First-principles data

compound; system; functional; remark; isotropic ¹⁷⁷Hf hyperfine coupling a [MHz]; axial ¹⁷⁷Hf hyperfine coupling b (A∥ = a + 2b) [MHz]
monoclinic HfO2; F substituting for O neighboring Ti substituting for Hf (F_O–Ti_Hf), charge -1, spin 1, on the O site with 3 Hf at a mean 2.08 Å, about C1 symmetry, nucleus: Hf with 7 O at 2.07 to 2.27 Å, 3.31 Å from the atom with the most spin; DFT-HSE06; "hardly checked against measurements for such a metal; the isotropic part lacks core polarization"; 2.91; -0.06